DFT results

A neutral vacancy on the oxygen sublattice (next to 1 Al and 2 Ga) in indium gallium aluminum oxide In2GaAlO6 in No. 1 (30-atom cell, chemical potentials of the pure elements) was studied in r²SCAN, where its ΔE_f equals 4.73 eV.
Within r2SCAN+SOC, a neutral vacancy on the zirconium sublattice in ZrCuSn intermetallic in No. 186 (36-atom cell, chemical potentials of the pure elements) is found to have a ΔE_f of 1.43 eV.
A neutral palladium antisite on the platinum site in MgZrPtPd intermetallic in No. 216 (32-atom cell, chemical potentials of the pure elements) was studied in HSE06 (remark: doubtful: it includes the strain energy of another functional's geometry), where its ΔE_f equals 0.67 eV.
A neutral interstitial nitrogen atom in HfPdZn4 intermetallic in No. 191 (36-atom cell, chemical potentials of the pure elements) was studied in PET-OMat-S (machine-learned potential), where its ΔE_f equals -0.54 eV.
A neutral Ag interstitial in Sc2FeAg in P4/mmm (32-atom cell, from the pure elements) was studied in PBEsol, where its ΔE_f equals 2.56 eV.
A neutral vacancy on the antimony sublattice (site 2 of 2) in cesium potassium magnesium antimonide CsKMg2Sb2 in No. 99 (24-atom cell, chemical potentials of the pure elements) was studied in r²SCAN, where its ΔE_f equals 3.70 eV.
Within HSE06, a neutral molybdenum antisite on the tungsten site in tungsten molybdenum carbide WMo3C4 in No. 31 (32-atom cell, chemical potentials of the pure elements) (remark: doubtful: it includes the strain energy of another functional's geometry) is found to have a ΔE_f of 0.07 eV.
Within SevenNet-l3i5 (machine-learned potential), a neutral Bi-on-Zr antisite in ZrBi in P213 (32-atom cell, Zr-rich) is found to have a ΔE_f of 2.06 eV.
Within SevenNet-0 (machine-learned potential), a neutral interstitial oxygen atom in C2HfN2Ti3 in No. 166 (32-atom cell, chemical potentials of the pure elements) is found to have a ΔE_f of -0.05 eV.
A neutral Nb vacancy in HfNbO4 in P-421m (24-atom cell, from the pure elements) was studied in r²SCAN (remark: doubtful: a missing or small moment may come from starting with too little spin, or none), where its ΔE_f equals 4.44 eV.
A neutral Ti vacancy (site 3 of 3) in RbTi5Se8 in C2/m (28-atom cell, from the pure elements) was studied in rev-vdW-DF2 (remark: doubtful: it includes the strain energy of another functional's geometry), where its ΔE_f equals 2.25 eV.
Within r²SCAN, a neutral vacancy on the silicon sublattice in Ag2CdSeSiTe3 in No. 8 (32-atom cell, chemical potentials of the pure elements) is found to have a ΔE_f of 2.63 eV.